Task: estimate the r2SCAN-L result for Al4CuAg2Ir (P3m1) (remark: doubtful: it includes the strain energy of another functional's geometry).
Answer: formation energy -0.26 eV/atom

Task: estimate the PET-OMat-S (machine-learned potential) result for the v_Cd^0 defect (site 4 of 4) in Cd2MgS3 (Cm) (36-atom cell, from the pure elements).
Answer: energy of formation 3.98 eV

Q: What does WC give for the (11-20) surface of MgZn2P2 (P-3m1) (5.9 Å film) (remark: doubtful: it includes the strain energy of another functional's geometry)?
A: The specific surface energy is 0.94 J/m2.

Q: What does HISS give for the (001) face of Ga4Ba9 (I4/m) (8.4 Å film)?
A: The vacuum work function is 2.41 eV.

Q: What does HISS give for the (110) surface of Au5In2 (C2/c) (9.6 Å film) (remark: doubtful: it includes the strain energy of another functional's geometry)?
A: The specific surface energy is 0.80 J/m2.

Q: What does HSE give for the Ag_Ta defect in M'-yttrium tantalate (P2/c) (1 in 4)?
A: The a-axis lattice constant is 5.092 angstrom, the unit-cell parameter b is 5.499 angstrom, the unit-cell parameter c is 5.326 angstrom, the mean dopant-site bond length (CN = 6) is 1.999 angstrom and the relative change in volume per atom is 0.613 %.

Task: estimate the MACE-MPA-0 (machine-learned potential) result for Al2Se2Te (Immm).
Answer: incompressibility 44 GPa

Q: What does r²SCAN give for the Pd_i^0 defect in Pd9Y2La (P4/mmm) (24-atom cell)?
A: The maximum atomic displacement in the host lattice is 1.154 angstrom.

Task: estimate the GGA-PBEsol result for TaTi4N4 (I4/m).
Answer: V/N 10.4 Å³ per atom

Task: estimate the HSE result for the As_Te defect (site 2 of 6) in a sheet of Bi5SbS3Te6 (1 in 12).
Answer: calculated largest Eg near the Fermi energy 1.026 eV and calculated energy gap between occupied and unoccupied states 0.000 eV

Q: What does LDA give for SnAgSc (P63mc)?
A: The electronic density of states near the Fermi level (within about 0.2 eV) is 0.243 states/eV per atom.

Task: estimate the HSE result for Ga7AlN6As2 (P3m1).
Answer: electronic density of states near the Fermi level (within about 0.4 eV) 0.067 states/eV per atom

Task: estimate the GGA-PBEsol result for the v_Zr^0 defect in Ti2ZrN (Cmmm) (36-atom cell, from the pure elements).
Answer: energy of formation 4.57 eV

Q: What does rSCAN give for the P_Si defect (site 1 of 5) in Ti3Si5C8 (P3m1) (20% P)?
A: The calculated energy gap between occupied and unoccupied states is 0.000 eV.

Task: estimate the WC result for Ni3PtFe3Mn (P4mm).
Answer: magnetic moment 1.79 Bohr magnetons per atom

Q: What does GGA-PBEsol give for the (11-20) face of ZnPdF6 (R-3) (10.0 Å film)?
A: The ionisation energy is 8.53 eV.